Task: estimate the HSE06 ΔSCF on r²SCAN geometries result for an O atom (neighbours Ga at 1.85 Å (which has 4 O), Zn at 2.11 Å (4 O), Zn at 2.14 Å (4 O), In at 2.17 Å (6 O)) in amorphous InGaZnO4 (non-defective cell, melt-quench realization 2) (remark: not checked against measurements; a learned potential made the glass).
Answer: core-level O 1s binding-energy shift (relative to its element's mean in the defect-free film) 0.65 eV

Q: What does r2SCAN give for a Ga atom (neighbours O at 1.83, 1.85 and 1.88 Å; H at 1.66 Å; nearest metal Zn at 3.06 Å; 1.66 Å from the defect) at an O vacancy holding one H (charge +1; as H on metal; the missing O was bonded to 1 In, 2 Ga and 1 Zn; nearest metals Ga at 1.8 Å, Zn at 1.9 Å, In at 2.6 Å, Ga at 2.9 Å and Ga at 3.3 Å) in amorphous InGaZnO_x (In/Ga/Zn molar ratio 1/3/6) (remark: not checked against measurements; a learned potential made the glass; includes a lasting rearrangement of the glass; without the cell's charged background, about 0.2 eV higher per unit of positive charge; with the core hole its sign may differ)?
A: The initial-state Ga 1s binding-energy shift (relative to its element's mean in the defect-free film) is 0.57 eV and the initial-state Ga 1s binding-energy shift (relative to the same atom without the defect) is 0.14 eV.

Q: What does RPBE//r²SCAN+rVV10 give for the reaction Si3H8(g) + H* → SiH3* + Si2H6(g) (exchange with a surface group; the molecule's Si atom gives one of its own H atoms to the leaving group, and takes the surface's) at a surface Si atom on H-covered Si(001)-2×1, strained by −3.0% in its plane (2.22 nm² supercell) (remark: not checked against measurements)?
A: The adsorption energy before reaction (negative if bound) is 0.48 eV, the reaction energy (from the separated reactants to the separated products) is -0.05 eV, the reaction energy (from the separated reactants to the adsorbed products, before desorption) is 0.21 eV and the desorption energy of the gaseous product is -0.26 eV.

Task: estimate the rev-vdW-DF2 result for the reaction C2H4* + O* → CH2CH* + OH* on Cu(111).
Answer: C-H distance in the transition state (breaking bond) 1.46 Å, H-O distance in the transition state (forming bond) 1.23 Å, magnitude of the transition state's imaginary frequency (rigid slab) 1467 cm-1, net Bader charge on the adsorbate in the transition state -1.00 e and zero-point correction to the forward barrier -0.16 eV

Q: What does r²SCAN+rVV10 give for an unsupported 8-cation-layer HfO2 (110) slab cleaved from the monoclinic P21/c phase (HF uptake: 3 per 38 Å² per face) (remark: the same calculation in HSE06 missed its lab check; sensitive to the arrangement of H; the k-mesh can miss a band edge)?
A: The ionisation energy (from the bulk band edge, mean of both faces) is 8.02 eV.

Task: estimate the transition-state theory with Eckart tunneling on ωB97M-V//ωB97X-D3(BJ) (ωB97X-V for some structures) result for the gas-phase reaction MoOF4 + cyclo[OSiH2OSiH2OSiH2OSiH2] → MoO(OSiH2OSiH2OSiH2OSiH2F)F3 (second reactant: a molecular model of a siloxane ring of four Si; surface modeled: silica) (remark: not checked against measurements).
Answer: log10 of the rate constant in cm³ molecule⁻¹ s⁻¹ (100 °C, high-pressure limit) -18.0, log10 of the rate constant in cm³ molecule⁻¹ s⁻¹ (200 °C, high-pressure limit) -17.4, log10 of the rate constant in cm³ molecule⁻¹ s⁻¹ (300 °C, high-pressure limit) -17.0 and log10 of the rate constant in cm³ molecule⁻¹ s⁻¹ (400 °C, high-pressure limit) -16.6

Q: What does rev-vdW-DF2 give for atomic N adlayer on Pt(111) (supercell area of 1.29 nm²)?
A: The work function (11.7 per nm²) is 6.75 eV, the mean Bader charge per adsorbate (11.7 per nm²) is -0.54 e, the work function (14.8 per nm²) is 7.33 eV and the mean Bader charge per adsorbate (14.8 per nm²) is -0.51 e.

Q: What does HISS give for the oxygen vacancy near the interface between Al2O3 and In-terminated InP(001) (0.1 Å into the amorphous Al2O3 from interface 1, the upper cation-terminated (001) face of InP against Al2O3, total charge +1, reaction: H in the O vacancy → the vacancy + H on a nearby anion) (remark: one path at one site in one model; not checked against measurements)?
A: The forward barrier is 1.50 eV.

Q: What does rev-vdW-DF2 give for an ordered monolayer of the phosphonic acid C6H7O3P (R-PO(OH)2 → RPO3* + H2, R = phenyl) on clean Mo(110) (packing density 3.58 molecules/nm², 1 per supercell) (remark: this kind of calculation missed its lab check; such tilts were far too large)?
A: The tilt of the tails from the surface normal is 11 degrees.

Q: What does RPBE on rescaled rev-vdW-DF2 geometries give for the NiAl(110) slab with one Rh atom substituted at the Ni site 2.1 Å below its Al/Ni-terminated surface (remark: the same calculation in rev-vdW-DF2 missed its lab check on pure metals)?
A: The substitution energy (Rh taken from solid Rh, Ni returned to ferromagnetic solid Ni) is -0.65 eV and the segregation energy (from the like site 4.2 Å deep, negative if this site is favored) is 0.01 eV.

Task: estimate the r²SCAN+rVV10 result for acetylacetone (enol) adsorbed on bare Si0.5Ge0.5(100), with buckled dimers (p(2×2)) (coverage 0.82 per nm², intact) (remark: one random arrangement of the alloy).
Answer: shortest bond from adsorbate C to surface Ge 2.04 Å and shortest bond from adsorbate O to surface Si 1.70 Å

Q: What does optB88-vdW on rev-vdW-DF2 geometries give for an ordered monolayer of the phosphonic acid C11H25O4P (R-PO(OH)2 → RPO3H* + H*, R = 11-hydroxyundecyl, H* on a surface anion) on clean α-Al2O3(0001) surface (packing density 5.11 molecules/nm², 1 per supercell) (remark: not checked against measurements; protons moved, so the layer isn't quite the equation's product; includes a rearrangement of the surface)?
A: The reaction energy per molecule (from the uncoated surface and the gas, negative if favourable) is -4.87 eV.

Q: What does rev-vdW-DF2//r²SCAN+rVV10 give for the reaction O-Ti(NMe2)3* + H2O → O-Ti(NMe2)2(OH)* + HNMe2 (co-reactant's ligand exchange; following O-H* + Ti(NMe2)4 → O-Ti(NMe2)3* + HNMe2; the grafted Ti is bonded to one O of the surface) on hydroxylated anatase TiO2(001) with 4.7 terminal OH/nm² (1.28 nm² supercell) (remark: r2SCAN+rVV10 missed its lab check on barriers; a barrierless path may exist; a higher saddle may lie on the way; a lower path may exist)?
A: The activation barrier (from the adsorbed state) is 0.83 eV, the transition-state energy (relative to the separated reactants) is 0.20 eV and the reverse barrier (from the adsorbed products) is 0.85 eV.

Q: What does r²SCAN+rVV10 give for polar orthorhombic HfO2 containing Zr on 25% of the cation sites in a planar arrangement, adjacent cation planes normal to the b axis being filled in turn (Hf24Zr8O64 supercell, zero stress)?
A: The volume per cation site is 33.29 Å³ and the mean polar displacement of the anions from their fluorite sites is 0.287 Å.

Task: estimate the harmonic transition-state theory on optB88-vdW//rev-vdW-DF2 result for the reaction Ti(N(CH3)2)Cl2* → Ti(N(CH3)2)Cl* + Cl* on Al-terminated γ-TiAl(110) (remark: the same calculation in rev-vdW-DF2 missed its lab check on barriers).
Answer: log10 of the forward rate constant in s⁻¹ (200 °C) 8.1, log10 of the forward rate constant in s⁻¹ (300 °C) 9.0, log10 of the forward rate constant in s⁻¹ (400 °C) 9.6 and log10 of the backward rate constant in s⁻¹ (300 °C, per site at unit coverages) 12.0

Q: What does rev-vdW-DF2 give for an ordered monolayer of the phosphonic acid C12H27O3P (R-PO(OH)2 → RPO3H* + ½ H2, R = dodecyl) on bare Ta(110) (3.72 molecules per nm², 2 per cell)?
A: The number of gauche bonds in the tails is 0 per cell, the mean number of bonds to the surface is 2.5 per molecule and the mean bond length from the molecule's O to the surface's Ta is 2.21 Å.